Calculated properties

Calculations on the nickel monosilicide (1 0 0) surface (Pmmn) (t_film = 8.9 Å) with PBEsol yield an electronic density of states near the Fermi level (within about 0.2 eV) of 0.397 states/eV per atom.